compound; symmetry; system; functional; remark; Pd impurity formation energy in the Zr-rich limit, referenced to bulk Pd [eV]; Pd impurity formation energy in the C-rich limit, referenced to bulk Pd [eV]
ZrC (zirconium carbide); Fm-3m; Pd_C, rich limits set by the pure elements or spontaneous vacancies, ignoring other compounds; optB86b-vdW on r2SCAN geometries; not checked against measurements; 2.28; 3.47